DFT results

HSE06 on r2SCAN geometries run on a-InGaZnO4, O atom (neighbours Ga at 1.86 Å (which has 4 O), Ga at 1.88 Å (4 O), In at 2.20 Å (5 O); 2.41 Å from the defect) at an O vacancy (charge +2; the missing O was bonded to 2 Ga and 1 Zn; nearest metals Ga at 1.6 Å, Zn at 1.9 Å, Zn at 2.5 Å, Ga at 2.8 Å and Zn at 3.1 Å) (remark: such values missed their lab check; a learned potential made the glass; includes a lasting rearrangement of the glass) finished: quadrupole coupling C_Q of ¹⁷O = 6.31 MHz, field-gradient asymmetry η = 0.28